Computed values

According to r²SCAN+rVV10, KAlPo₂ [I4/mcm] has an EFG tensor eigenvalue Vzz for K of 1.71 ×10²¹ V/m², a K quadrupolar asymmetry parameter ηQ of 0.00, an abs(CQ) for K of 2.49 MHz, a highest pure quadrupole resonance frequency of potassium of 1.25 MHz, an EFG tensor eigenvalue Vzz for Al of -0.30 ×10²¹ V/m² and an Al quadrupolar asymmetry parameter ηQ of 0.00.